| crystal | case | theory | remark | result |
|---|---|---|---|---|
| polar orthorhombic ZrO2 with Te substituting for 3.12% of the cations | zero external stress, random alloy modelled by one Zr31TeO64 SQS | r2SCAN | not checked against measurements | unit-cell parameter a 5.298 Å; unit-cell dimension along the b axis 5.080 Å; lattice parameter c 5.103 Å |
| wurtzite AlN with 8.33% Mg and 4.17% V on the cation sublattice | zero external stress, random alloy modelled by one Al42Mg4V2N48 SQS | HSE06 | not checked against measurements | unit-cell parameter a 3.129 Å; lattice parameter c 4.985 Å |
| wurtzite AlN with Zn on 8.33% of the cation sites and Zr on 8.33% of the cation sites | (0001) film at +3% biaxial strain, one quasi-random Al40Zn4Zr4N48 cell | r²SCAN+rVV10 | not checked against measurements | unit-cell parameter a 3.260 Å; lattice parameter c 4.894 Å |
| ZB AlN containing 4.17% magnesium and 4.17% tin (cation basis) | zero external stress, random alloy modelled by one Al44Mg2Sn2N48 SQS | r²SCAN+rVV10 | not checked against measurements | unit-cell parameter a 4.401 Å |